Calculated properties

* ordered SrAgBiSe₁.₅S₁.₅ in Pm, No. 6: DFT (r2SCAN) conduction-band effective mass 0.32 m0
* TaZrSr₂O₆ in Fm3̄m, No. 225, -1.5% axial strain along [110] at fixed cross-section: DFT (LDA) DOS within ~0.2 eV of E_F 0.186 states/eV per atom
* ZrTi₂SeTe₅ in P3m1, No. 156: DFT (LDA) DOS within ~0.2 eV of E_F 0.461 states/eV per atom
* InMg₂SrGe in I4mm, No. 107, at 1.5 GPa: DFT (r2SCAN) DOS within ~0.2 eV of E_F 0.234 states/eV per atom
* NiRuCo₄ in P6̄m2, No. 187: MS-B86bl DOS within ~0.2 eV of E_F 0.786 states/eV per atom, electron spin polarization in an energy window around E_F -37.27 %, maximum site-projected spin moment 1.840 μ_B
* WVTi₃N₅ in R3m, No. 160: DFT-PBEsol volume per atom 9 Å3/atom
* ZrW₃S₆Te₂ in Imm2, No. 44: r²SCAN+D3(BJ) DOS within ~0.4 eV of E_F 0.372 states/eV per atom
* Cd2OSe in I-42d, at 2 GPa: SevenNet-l3i5+D3(BJ) (machine-learned potential) volume per atom 21 Å3/atom
* Ca₄GeTeSe₄ in I4/m, No. 87: PET-OMat-S (machine-learned potential) E_form -1.6 eV atom⁻¹
* W2Mo2CrC5 in Amm2: DFT (r2SCAN) lattice parameter a 2.800 angstrom, lattice parameter b 2.884 angstrom, c-axis length 24.84 angstrom, crystal density 11.12 g/cm3, mean NN distance 2.160 angstrom, shortest C nearest-neighbour distance 2.097 angstrom
* BiNaS₂ in Cm, No. 8: r²SCANh (remark: doubtful: it includes the strain energy of another functional's geometry) energy difference ΔE with respect to the R3m arrangement having 40% dissimilar-atom pairs 72.93 meV atom⁻¹
* Cs2MgSnTe4 in I-42m: DFT (r2SCAN) G_VRH 9.41 GPa, VRH Young's modulus 23.66 GPa, stiffness matrix element C11 27.95 GPa, stiffness matrix element C12 9.08 GPa, stiffness matrix element C13 6.93 GPa
* In4Al3NAs6 in R3m: DFT (r2SCAN) crystal density 4.948 g/cm3, mean NN distance 2.436 angstrom, lattice parameter a 4.076 angstrom, c-axis length 70.22 angstrom, average In-site bond length (first coordination sphere) 2.518 angstrom
* WAlLaO₆ in P312, No. 149: DFT (r2SCAN) conduction-band effective mass 1.28 m0
* C28H14F2N4 in P-1: DFT (LDA) (remark: doubtful: the gap is so narrow that the bands may be inverted) hole eff. mass (directional harmonic avg.) 0.582 m0
* GdLaO₃ in P2/c, No. 13: DFT-PBEsol crystal density 7.682 g/cm3, mean NN distance 2.313 angstrom, lattice parameter a 5.923 angstrom, lattice parameter b 7.594 angstrom, c-axis length 6.616 angstrom, lattice parameter β (conventional cell) 90.53 °
* Nb₂TaTi₃GeSi₂ in Amm2, No. 38: hybrid DFT (HSE06) (remark: doubtful: it includes the strain energy of another functional's geometry) E_form -0.7 eV atom⁻¹
* ScMg₃Te₄ in Cmmm, No. 65: hybrid DFT (HSE06) DOS within ~0.2 eV of E_F 0.322 states/eV per atom
* IrRu₂O₆ in P3̄m1, No. 164: rMS-RPBEl DOS within ~0.2 eV of E_F 0.338 states/eV per atom
* VMo2Se4Te2 in P3m1, on the lattice of NbMo2Se4Te2: rev-vdW-DF2 DOS within ~0.2 eV of E_F 0.332 states/eV per atom, electron spin polarization in an energy window around E_F -29.53 %, maximum site-projected spin moment 0.885 μ_B
* Al₄Ni₂CoZr in P4/mmm, No. 123, at the lattice parameters of TiCoNi₂Al₄: MS-B86bl calculated band-gap energy 0.0 eV
* CsCdCoH6 in P312, at 6 GPa: AM05 (remark: doubtful) hole eff. mass (directional harmonic avg.) 7.372 m0
* YAuOS in Cmme: DFT (r2SCAN) conduction-band effective mass 1.49 m0
* Cd₆S₂SeTe₃ in P3m1, No. 156, -0.8% (101̄0) biaxial strain: DFT (r2SCAN) volume per atom 30 Å3/atom
* VMnCsF₆ in P312, No. 149: DFT (r2SCAN) (remark: doubtful: the run may have ended in a false, metastable or unconverged electronic or spin state) E_form -3.1 eV atom⁻¹
* MnCo2Ga3 in P4/mmm: DFT (r2SCAN) E_form -0.2 eV atom⁻¹
* MoW₅N₆ in P3m1, No. 156, +2% (0001) biaxial strain: BEEF-vdW DOS within ~0.4 eV of E_F 0.730 states/eV per atom, strain energy per atom 11.66 meV atom⁻¹, average in-plane stress (σ_xx + σ_yy)/2 (tensile > 0) 7.565 GPa
* Rh₃Co₈ in C2/m, No. 12: DFT-PBEsol net magnetic moment μ 1.4 μ_B/atom
* OsWKO₆ in P312, No. 149: SCAN calculated band-gap energy 0.7 eV
* Co₅Al₄ in I4/mmm, No. 139: hybrid DFT (HSE06) net magnetic moment μ 0.9 μ_B/atom
* C₂₈H₃₂ZnO₉ in C2, No. 5: DD-r²SCANH calculated min. direct gap 5.321 eV
* CdHf₃C₂ in P6₃/mmc, No. 194: BEEF-vdW E_form -0.7 eV atom⁻¹